First-principles data

formula	case	method	remark	adsorption energy, negative when adsorption is favourable [eV]
WCl<sub>6</sub> on a clean silicon (100) surface, p(2×2) reconstruction with asymmetric (buckled) dimers	adsorbed as the whole molecule, 0.85 per square nanometre	r²SCAN+rVV10	this method missed its lab check; partly dissociated, with a bond stretched by over 18%; at best metastable, as a reacted form is lower in r2SCAN+rVV10	-3.40
AlMe3 adsorbed on Ru(0001), with a full layer of H in fcc hollows	adsorbed as the whole molecule, 0.99 per square nanometre	rev-vdW-DF2	not checked against measurements; counts from the monomer, though the vapour can be largely dimers	-0.50